First-principles data

At the MS1 level, Hg$_2$Zn$_2$Se$_3$Te in P$\bar{4}$m2 shows a formation energy of -0.41 eV/atom.
At the PBEsol level, Zr$_2$SnSe$_6$ in P$\bar{3}$m1 (remark: doubtful: it includes the strain energy of another functional's geometry) shows a formation energy of -1.02 eV/atom.
At the rev-vdW-DF2 level, Rb$_4$AuICl$_2$ in P2/m shows a formation energy of -1.56 eV/atom.
At the r²SCAN level, InBiS$_2$ in C2/m shows a formation energy of -0.56 eV/atom.
According to TM, Cu$_2$HgGeSe$_2$Te$_2$ in Fmm2 (remark: doubtful: it includes the strain energy of another functional's geometry) has a formation energy of -0.08 eV/atom.
At the MACE-MPA-0 (machine-learned potential) level, MgSnPAs in R3m shows a formation energy of -0.31 eV/atom.
At the PBEsol level, Ti$_3$Mo$_3$Sb$_2$ in R32 shows a formation energy of -0.37 eV/atom.
According to RPA@r2SCAN, TiTaNb2C2 in P3m1 has a formation energy of -0.61 eV/atom.